Calculated properties

Within r²SCAN+rVV10 with HSE06 band edges, the Pd interstitial in galena (lead sulfide) [No. 225] (remark: a lower state may be missing; a further charge may be stable; this method missed its lab check) is found to have an only stable charge of 0.00 e. the reaction HI* → H* + I* on Rh(111) precovered with 2.5 Me-amd per nm² (1.57 nm² cell, Me-amd: N,N'-dimethylacetamidinate) was studied in harmonic transition-state theory on RPBE//rev-vdW-DF2 (remark: the saddle is mainly another motion than the bond's breaking; the reactant is unbound in this method, so this means little), where its log10 of the forward rate constant in s⁻¹ (200 °C) equals 11.7, its log10 of the forward rate constant in s⁻¹ (300 °C) equals 11.9 and its log10 of the forward rate constant in s⁻¹ (400 °C) equals 12.0.